Computed values

Within r²SCAN+rVV10, C14H20N2O2 (P21) is found to have an average Bader charge of C of 0.25 e, an average Bader charge of H of 0.07 e, an average Bader charge of O of -1.22 e and an average Bader charge of N of -1.20 e.
Y2Ni4PtGe3 (P-4m2) was studied in DFT (r2SCAN), where its average Bader charge of Y equals 1.79 e, its average Bader charge of Ni equals -0.39 e, its average Bader charge of Pt equals -1.01 e and its average Bader charge of Ge equals -0.33 e.
GaPSe4 (P21/c) was studied in r²SCAN+rVV10, where its average Bader charge of Ga equals 1.07 e, its average Bader charge of P equals 0.50 e and its average Bader charge of Se equals -0.39 e.
AgInSn (P1) was studied in DFT (r2SCAN), where its average Bader charge of Ag equals -0.41 e, its average Bader charge of In equals 0.30 e and its average Bader charge of Sn equals 0.12 e.
Within DFT (r2SCAN), Ba2AgAu3Ga4 (P-4m2) is found to have an average Bader charge of Ba of 1.30 e, an average Bader charge of Ag of -0.41 e, an average Bader charge of Au of -1.07 e and an average Bader charge of Ga of 0.25 e.
Within r²SCAN+rVV10, LiTl5Br6 (C2/m) is found to have an average Bader charge of Li of 0.92 e, an average Bader charge of Tl of 0.66 e and an average Bader charge of Br of -0.70 e.
Y5As4S (Immm) was studied in DFT (r2SCAN), where its average Bader charge of Y equals 1.82 e, its average Bader charge of As equals -1.88 e and its average Bader charge of S equals -1.55 e.
Within DFT (r2SCAN), NbPt2Cu (P4/mmm) is found to have an average Bader charge of Nb of 1.29 e, an average Bader charge of Pt of -0.80 e and an average Bader charge of Cu of 0.31 e.
Within DFT (r2SCAN), TiNbVZn (P4mm) is found to have an average Bader charge of Ti of 0.96 e, an average Bader charge of Nb of 0.03 e, an average Bader charge of V of -0.05 e and an average Bader charge of Zn of -0.95 e.
Y2FeAl8 (P4/mmm) was studied in DFT (r2SCAN), where its average Bader charge of Y equals 1.29 e, its average Bader charge of Fe equals -3.40 e and its average Bader charge of Al equals 0.10 e.
Within DFT (r2SCAN), SrCa2Ag2Al7 (R-3m) is found to have an average Bader charge of Sr of 1.34 e, an average Bader charge of Ca of 1.28 e, an average Bader charge of Ag of -1.28 e and an average Bader charge of Al of -0.19 e.
KNaCo2Cl6 (C2/c) was studied in r²SCAN+U+rVV10, where its average Bader charge of K equals 0.86 e, its average Bader charge of Na equals 0.89 e, its average Bader charge of Co equals 1.23 e and its average Bader charge of Cl equals -0.70 e.
BiNbO4 (Cmc21) was studied in DFT (r2SCAN), where its average Bader charge of Bi equals 2.02 e, its average Bader charge of Nb equals 2.89 e and its average Bader charge of O equals -1.23 e.
Within r²SCAN+rVV10, KAg2RhCl6 (R-3) is found to have an average Bader charge of K of 0.87 e, an average Bader charge of Ag of 0.60 e, an average Bader charge of Rh of 1.04 e and an average Bader charge of Cl of -0.52 e.
Within DFT (r2SCAN), La3SnO6 (R-3) is found to have an average Bader charge of La of 2.12 e, an average Bader charge of Sn of 1.93 e and an average Bader charge of O of -1.38 e.
TiNi4Al3 (P4/mmm) was studied in DFT (r2SCAN), where its average Bader charge of Ti equals 1.42 e, its average Bader charge of Ni equals -1.65 e and its average Bader charge of Al equals 1.73 e.
Within DFT (r2SCAN), CaLaAgIn (F-43m) is found to have an average Bader charge of Ca of 1.35 e, an average Bader charge of La of 1.29 e, an average Bader charge of Ag of -1.16 e and an average Bader charge of In of -1.49 e.
Within DFT (r2SCAN), Mn9Co7 (Pm-3m) is found to have an average Bader charge of Mn of 0.38 e and an average Bader charge of Co of -0.49 e.
Within DFT (r2SCAN), Sc3Ni8In (R3m) is found to have an average Bader charge of Sc of 1.53 e, an average Bader charge of Ni of -0.60 e and an average Bader charge of In of 0.22 e.
Within r²SCAN+rVV10, Y2BiAs (R-3m) is found to have an average Bader charge of Y of 1.76 e, an average Bader charge of Bi of -1.63 e and an average Bader charge of As of -1.88 e.
ZnBeGe2N4 (I-4) was studied in DFT (r2SCAN), where its average Bader charge of Zn equals 1.10 e, its average Bader charge of Be equals 1.73 e, its average Bader charge of Ge equals 2.05 e and its average Bader charge of N equals -1.74 e.
Within DFT (r2SCAN), Y4RuIn2 (C2/m) is found to have an average Bader charge of Y of 1.45 e, an average Bader charge of Ru of -2.36 e and an average Bader charge of In of -1.71 e.
Ba5AuBi2O (P4/mmm) was studied in r²SCAN+rVV10, where its average Bader charge of Ba equals 1.29 e, its average Bader charge of Au equals -1.30 e, its average Bader charge of Bi equals -1.84 e and its average Bader charge of O equals -1.48 e.
SrAgIn11 (C2/m) was studied in DFT (r2SCAN), where its average Bader charge of Sr equals 1.42 e, its average Bader charge of Ag equals -0.37 e and its average Bader charge of In equals -0.09 e.
Ac3ZnFe2O9 (P-3m1) was studied in r²SCAN+U, where its average Bader charge of Zn equals 1.40 e, its average Bader charge of Fe equals 1.92 e, its average Bader charge of Ac equals 2.29 e and its average Bader charge of O equals -1.35 e.
Ni (P63/mmc) was studied in DFT (r2SCAN), where its average Bader charge of Ni equals 0.00 e.
Cu2(SO4)3 (C2/c) was studied in DFT (r2SCAN), where its average Bader charge of Cu equals 1.43 e, its average Bader charge of S equals 4.06 e and its average Bader charge of O equals -1.25 e.
Within r²SCAN+rVV10, InRhF6 (C2/m) is found to have an average Bader charge of In of 2.22 e, an average Bader charge of Rh of 1.71 e and an average Bader charge of F of -0.66 e.
AcZrAsO2 (Cmcm) was studied in DFT (r2SCAN), where its average Bader charge of Ac equals 2.22 e, its average Bader charge of Zr equals 2.14 e, its average Bader charge of As equals -1.55 e and its average Bader charge of O equals -1.40 e.
Within DFT (r2SCAN), FrNaPbF6 (P312) is found to have an average Bader charge of Fr of 0.97 e, an average Bader charge of Na of 0.91 e, an average Bader charge of Pb of 2.48 e and an average Bader charge of F of -0.73 e.
Within DFT (r2SCAN), NaRh2(P2O7)2 (P-1) is found to have an average Bader charge of Na of 0.92 e, an average Bader charge of Rh of 1.70 e, an average Bader charge of P of 3.88 e and an average Bader charge of O of -1.42 e.
Within DFT (r2SCAN), Zn2In2Ga3 (C2/m) is found to have an average Bader charge of Zn of -0.12 e, an average Bader charge of In of 0.25 e and an average Bader charge of Ga of -0.09 e.